DFT results

When In on Si's site next to Zn on Si's site in diamond cubic Si (space group Fd-3m) (charge -1, atom: In with 3 Si at 2.52 Å and 1 Zn at 2.85 Å, part of the defect) is calculated with r2SCAN ΔSCF (remark: such values missed their lab check, which had only other elements; one k-point can split like atoms by about 0.3 eV), the initial-state term of ΔE_B(In 3d) (reference: In on the Si site, defect charge -1) is 0.70 eV.